First-principles data

As2Li3Y (#164) / RPA@r2SCAN / energy of formation -1.14 eV per atom
AgCr4NiS8 (F-43m) / PBEsol (remark: doubtful) / elastic constant C44 34.63 GPa / largest spin moment on one atom 2.449 μB / Poisson's ratio (Hill average) 0.332 / longitudinal speed of sound in a polycrystal 5.424 km/s / transverse speed of sound in a polycrystal 2.722 km/s / elastic Debye temperature 357.0 K
ordered In0.2Al0.8P (#160) / LAK / theoretical smallest direct gap 2.823 eV
HgO (#160) / PBEsol / lowest optical phonon at the zone centre (negative if imaginary) 16.53 cm⁻¹